Calculated properties

According to r²SCAN, a two-dimensional structure of NiPSe3 (space group C2/m) (thickness of 2 layers) (remark: not the ground state) has a total magnetic moment per atom of 0.40 μB/atom. According to HSE, FeRh4AuGa2 intermetallic (space group P4/mmm) (remark: doubtful: it relaxed to a cell whose proportions differ from the given one's by over 8%) has a total magnetic moment per atom of 0.65 μB/atom. At the r²SCAN level, manganese silicide (Mn3Si) (space group Pmmn) shows a total magnetic moment per atom of 1.33 μB/atom. According to r²SCAN, ordered CrFe2Al0.75Ga0.25 (space group P-43m) has a total magnetic moment per atom of 1.88 μB/atom. At the r²SCAN level, the (010) surface of Mn3ReO6 (space group P21/c) (5.2 Å film) (remark: not the ground state) shows a total magnetic moment per atom of 1.40 μB/atom. At the r²SCAN level, a slab model of the (0001) surface of iron cobalt germanide (Fe2Co2Ge) (thickness: approx. 12 Å, indexing: ordered cell, substitution: Mn for outermost Fe) shows a total magnetic moment per atom of 1.72 μB/atom. According to HSE, a (100) slab of iron aluminum boride (Fe3Al2B2) (space group Cmmm) (4.3 Å thick layer) has a total magnetic moment per atom of 1.08 μB/atom. According to r²SCAN, a (101) slab of strontium iron phosphide (SrFe2P2) (space group I4/mmm) (3.6 Å thick layer) has a total magnetic moment per atom of 0.98 μB/atom. According to r²SCAN, a sheet of NiC4N2H8O4 (space group C2/m) (2 layers) has a total magnetic moment per atom of 0.11 μB/atom. At the HSEsol level, the (10-10) surface of Fe2Co2PtNi (space group P-3m1) (14.0 Å film) shows a total magnetic moment per atom of 1.91 μB/atom. According to HSE, Fe3InPb2 intermetallic (space group Cmmm) has a total magnetic moment per atom of 1.44 μB/atom. According to TASK, the (11-20) surface of BaMnPtO6 (space group P312) (5.1 Å film) has a total magnetic moment per atom of 0.11 μB/atom.